DFT results

## a single Ru adatom on W(211)
RPBE results
remark: the same calculation in r2SCAN+rVV10 missed its lab check on metal adatoms
adsorption energy from the free atom (negative if bound): -6.146 eV